Simulation summary

HISS+SOC run on Rb₂Pt₃S₄(110) surface (space group Fmmm), d_slab = 5.5 Å finished: calculated E_gap = 1.34 eV
TASK run on CsZnI₃(110) surface (space group C2/m), d_slab = 8.2 Å finished: calculated E_gap = 4.87 eV